Computed values

According to LAK, ditantalum pentoxide in Pmmn has a calculated band-gap energy of 3.01 eV. Experimentally, Ta2O5 (phase not stated) has a band gap of 4.0 eV (n-type).

According to LDA (VWN), NiTiGe in Pnma has a calculated band-gap energy of 0.00 eV.

At the HSE06@PBE level, Rb2PbCdCl6 in P4/mmm shows a calculated band-gap energy of 1.81 eV.

At the GW (G₀W₀@PBE) level, SrCaO4 in I422 (lattice fixed to that of BaSrO4) shows a calculated band-gap energy of 4.62 eV.

According to r2SCAN, AuCa2SbS4 in Pmmm (pressure: 1.5 GPa) has a calculated band-gap energy of 0.00 eV.

At the r²SCANh level, LiNbO3-type zinc tin trioxide shows a calculated band-gap energy of 2.55 eV. When it is measured, the band gap is 3.4 eV.

At the PBE level, TaHfCN in R3m (on the lattice of TaNbCN) shows a calculated band-gap energy of 0.00 eV.

At the rev-vdW-DF2 level, 1T-hafnium(IV) selenide in P-3m1 (under +1.2% shear between [11-20] and [0001]) shows a calculated band-gap energy of 0.45 eV. Experiment gives unstrained HfSe2 (CdI2 type, P-3m1) a band gap of 1.13 eV (indirect, optical absorption).

At the PBEsol level, TiZr2HfSi4 in Pmm2 (pressure: 6 GPa) shows a calculated band-gap energy of 0.00 eV.

According to HSE06@PBE, AlGaInP3 in Cm (pressure: 4 GPa) has a calculated band-gap energy of 2.17 eV.

According to HSEsol, ScLaBr4Cl2 in Pm (+1.5% uniaxial deformation along [001]) has a calculated band-gap energy of 3.57 eV.

According to PBEsol, baddeleyite-type hafnium(IV) oxide (-1.5% equibiaxial strain in (100)) has a calculated band-gap energy of 3.98 eV. In experiments on unstrained HfO2 (monoclinic, P21/c), the band gap is 5.7 eV.

According to PBEsol, AgCuCl2 in P-4m2 (pressure: 3 GPa) has a calculated band-gap energy of 0.31 eV.

According to optB88-vdW, IrRhCo2 in Cm (-1% uniaxial strain along [010]) has a calculated band-gap energy of 0.00 eV.

At the LDA level, V2S3Se in P3m1 shows a calculated band-gap energy of 0.00 eV.

At the PBEsol level, wurtzite boron nitride (+1% equibiaxial strain in (10-10)) shows a calculated band-gap energy of 4.92 eV. In the lab, unstrained BN (h-BN, P63/mmc) shows a band gap of 6.1 eV.